Simulation summary

Task: estimate the AM05 result for corundum-type gallia (+1% uniaxial strain along [0001]).
Answer: hole conductivity effective mass (directional harmonic mean) 1.326 m_e

Task: estimate the DFT (PBEsol) result for Sr2RuSnO6 in I4/m (+0.8% biaxial strain in the (001) plane).
Answer: electronic density of states near the Fermi level (within about 0.2 eV) 0.475 states/eV per atom, spin polarisation in the vicinity of the Fermi level -99.52 %, highest spin moment of any atom 1.380 μ_B, ΔE vs. the undeformed cell 1.097 meV/atom and average in-plane stress (tensile positive) 2.137 GPa

Q: What does PBE+U give for Li4MnO4 in Cmcm?
A: The cell parameter a is 8.161 angstrom, the b is 7.178 angstrom and the cell length c is 6.092 angstrom.

Task: estimate the DFT (PBEsol) result for BaZrO2Cl2 in P4mm (at 16 GPa).
Answer: calculated VBM–CBM gap 2.2 eV

Q: What does REBO (force field) give for a sheet of MoS2 (+0.8% uniaxial strain in its plane, at right angles to a shortest lattice vector)?
A: The lowest q = 0 optical phonon frequency ν_opt (minus sign if imaginary) is 282.2 cm-1.

Task: estimate the SevenNet-l3i5 (machine-learned potential) result for Pb4SnS3Te2 in I4mm (+3% biaxial strain in the (001) plane, other dimensions held).
Answer: ΔE vs. the undeformed cell 17.60 meV/atom and average in-plane stress (tensile positive) 2.877 GPa

Q: What does DFT-LDA give for In2PI in P3m1 (at 3 GPa)?
A: The cell volume per atom is 25 A^3/atom.

Task: estimate the DFT (PBE) result for BaCaTiNbO6 in P4mm (at 10 GPa).
Answer: cell volume per atom 12 A^3/atom

Q: What does optB88-vdW give for LaSc in P4/mmm (+1% biaxial strain in the (001) plane) (remark: without LO-TO splitting)?
A: The highest-frequency Γ mode without LO–TO splitting is 151 cm-1.

Q: What does DFT (PBEsol) give for magnesium metal (Mg) in C2/m?
A: The elastic Debye temperature θD is 395.5 K.
In the lab, Mg (hcp, P63/mmc) shows a Debye temperature of 400 K.

Q: What does WC give for FeCo2Mn in C2/m?
A: The electronic density of states near the Fermi level (within about 0.2 eV) is 1.234 states/eV per atom, the Fermi velocity averaged over the Fermi surface is 2.552 10⁵ m/s, the spin polarisation in the vicinity of the Fermi level is 0.14 % and the highest spin moment of any atom is 2.385 μ_B.

Task: estimate the rVV10 result for Ba3Al2Si2 in Immm.
Answer: calculated VBM–CBM gap 0.0 eV

Task: estimate the PET-MAD-S 1.6 (machine-learned potential) result for Ge3Si in P-4m2.
Answer: bulk modulus K 71 GPa

Task: estimate the PET-OMat-S (machine-learned potential) result for HfTiN2 in P4/mmm (-0.5% biaxial strain in the (100) plane).
Answer: ΔE vs. the undeformed cell 0.779 meV/atom and average in-plane stress (tensile positive) -2.354 GPa

Task: estimate the GLLB-SC result for Cd2SeSO8 in Amm2 (+1.6% biaxial strain in the (001) plane, other dimensions held).
Answer: hole conductivity effective mass (directional harmonic mean) 2.231 m_e

Q: What does RPBE give for Sn2PbSi in R3m?
A: The electronic density of states near the Fermi level (within about 0.2 eV) is 0.147 states/eV per atom, the isotropic shear modulus μ (Hill approximation) is 20.33 GPa, the E_Hill is 50.98 GPa, the elastic tensor component C11 is 64.58 GPa, the elastic tensor component C12 is 22.04 GPa and the elastic tensor component C13 is 17.27 GPa.

Q: What does PET-OMat-S (machine-learned potential) give for LiPd2FeO4 in C2/m (+3% biaxial strain in the (010) plane)?
A: The ΔE vs. the undeformed cell is 17.09 meV/atom and the average in-plane stress (tensile positive) is 7.713 GPa.

Task: estimate the AM05 result for PdFeCo3Ni3 in P4mm.
Answer: electronic density of states near the Fermi level (within about 0.2 eV) 1.061 states/eV per atom, spin polarisation in the vicinity of the Fermi level -67.65 % and highest spin moment of any atom 2.666 μ_B

Task: estimate the rigid-ion Morse (force field) result for titanium orthosilicate (TiSiO4) in Cmmm (+1% biaxial strain in the (010) plane) (remark: without LO-TO splitting).
Answer: highest-frequency Γ mode without LO–TO splitting 938 cm-1

Q: What does PW91 give for nickel (Ni)?
A: The total magnetic moment per atom is 0.6 μB/atom.
In experiments on it, the saturation moment per atom is 0.606 μB (extrapolated to 0 K).

Task: estimate the optB88-vdW result for GeSi2C2Sn in Imm2.
Answer: electronic density of states near the Fermi level (within about 0.2 eV) 0.253 states/eV per atom

Task: estimate the DFT (r2SCAN) result for Ag2In in Cm (+1.2% biaxial strain in the (001) plane).
Answer: cell parameter a 14.64 angstrom, b 3.190 angstrom, cell length c 4.976 angstrom, mass per unit volume 9.495 g/cc, mean NN distance 2.926 angstrom and shortest bond length from In to its first coordination sphere 2.913 angstrom

Q: What does DFT (PBE) give for RuSi2 in Fm-3m (on the lattice of CoSi2) (remark: without LO-TO splitting)?
A: The highest-frequency Γ mode without LO–TO splitting is 383 cm-1.

Q: What does LDA+SOC give for Sn2S3Se in Cm (P3m1 order) (remark: doubtful: it includes the strain energy of another functional's geometry)?
A: The total-energy difference E − E(ordered P2/m) is 3.060 meV/atom.